InGaZnO4 (P2/m), W on Ga's site, with its cations ordered, net spin 0 μB at charge +3 and 1 μB at charge +2 by DD-r2SCAN → mass-weighted atomic displacement between the relaxed +3 and +2 charge states 2.42 amu^½ Å, largest shift in atomic position between the relaxed +3 and +2 charge states 0.08 angstrom
BBr2BBr⁺ + Br dissociation pathway of isolated B2Br4⁺, parent molecule: diboron tetrabromide by ωB97M-V//ωB97X-D3(BJ) (remark: not checked against measurements) → ΔE_diss(0 K) 1.72 eV
α-quartz SiO2 (P3221), As on Si's site next to Hf on Si's site, charge +1 by DFT-r2SCAN → q_Bader(O) for one atom 0.7 Å from the defect center -1.18 e, q_Bader(O) for one atom 2.3 Å from the defect center -1.33 e, q_Bader(O) for one atom 2.5 Å from the defect center -1.42 e, q_Bader(O) for one atom 2.8 Å from the defect center -1.33 e, Bader charge of one O atom 2.9 Å from the defect center (lower value of the 2 types at that distance) -1.42 e, Bader charge of one O atom 2.9 Å from the defect center (higher value of the 2 types at that distance) -1.32 e
4H-SiC(0001) with 1 ML of H (one atop each surface Si), reaction Si-H* + Hf(NMe2)4 → Si-NMe2* + HfH(NMe2)3 (Hf(NMe2)4 = tetrakis(dimethylamido)hafnium), simulation cell cross-section 0.98 nm² by r2SCAN+rVV10 (remark: on the hexagonally stacked one of this polytype's two terraces) → length of the Si-N bond created by the reaction, measured in the product 1.73 angstrom
aqueous cleavage of the Si-O bond of Si(CH3)2(OSi(CH3)3)-OSi(CH3)3 by OH⁻, extra explicit waters: 3, etchant: 1 M, mechanism: associative by PBE0-D3(BJ)/SMD//B3LYP-D4 (remark: this method missed its lab check) → free energy of activation ΔG_act (25 °C, max. rise from reactants or any prior minimum) 99.7 kJ mol⁻¹, log10 of the Eyring rate constant per bond (s⁻¹) at 25 °C and 1 M etchant -4.7
bare Ru(0001), reaction SiMe3(NMe2) → SiMe3* + NMe2* (dissociative adsorption), 1.01 nm² cell by rev-vdW-DF2//r2SCAN+rVV10 (remark: not checked against measurements) → precursor-state adsorption energy before reaction (negative = bound) -1.10 eV, E_rxn (product vs. separated reactants) -1.65 eV
gaseous WCl(NH2), name: amidochlorotungsten by ωB97M-V//ωB97X-D3(BJ) (remark: a ground state's spin is unsure) → cation relaxation energy (E_relaxed − E_neutral geometry) -0.58 eV, negative-ion energy change on relaxing from the neutral's geometry -0.15 eV
Mo(110) slab with an adatom, reaction Mo* + HCOOH(g) → Mo(HCOO)* + 0.5 H2(g) at the added Mo atom (originally bonded to 4 Mo), 1.75 nm^2 surface supercell by rev-vdW-DF2//r2SCAN+rVV10 (remark: not checked against measurements) → reaction energy of the ligand's uptake -2.14 eV
bare W(110) slab, reaction Hf(NMe2)4 → Hf(NMe2)3* + NMe2* (Hf(NMe2)4 = tetrakis(dimethylamido)hafnium) at a full inhibitor layer of iodoethane (bound by EtI → C2H4* + I* + ½ H2; 2.7 per nm²), simulation cell cross-section 1.48 nm² by optB88-vdW//r2SCAN+rVV10 (remark: not checked against measurements; the inhibitors move aside, over an unknown barrier) → energy change of reaction from isolated reactants to adsorbed products -0.74 eV
clean Si(100)-p(2×2) buckled-dimer surface after addition of 1.7 HF per nm², recoil ejection of H from the surface, PKA: H with 1 H–Si bond to the surface, depth from topmost atom: 0.07 Å, E_PKA = 3.681 eV, direction: outward normal, cell: 1.18 nm², temperature: 0 K, one trajectory by r2SCAN molecular dynamics → ΔE_pot at 2.14 fs 1.11 eV, ΔE_pot at 4.97 fs 2.49 eV, ΔE_pot at 9.24 fs 3.11 eV, ΔE_pot at 15.36 fs 3.36 eV
HF adsorbed on bare rutile-phase TiO2(110), coverage 0.87 per nm², reacted: split into F (on Ti) and H (on O), 1 F-H bond opened by r2SCAN+rVV10 → total Bader charge of the atoms originally in the adsorbate -0.01 e, VL shift upon adsorption -0.02 eV
amorphous InZnO_x (In/Zn = 1/5), O atom (bonded to 4 Zn; 2.97 Å from the defect) at interstitial H (charge -1; as H on metal; nearest metals Zn at 1.6 Å, Zn at 1.9 Å, Zn at 2.4 Å, Zn at 2.4 Å and Zn at 2.9 Å) by DFT-r2SCAN (remark: such values missed their lab check; a learned potential made the glass; usually not the lowest form at this charge) → ¹⁷O quadrupole coupling constant (C_Q) -1.99 MHz, EFG asymmetry parameter η 0.70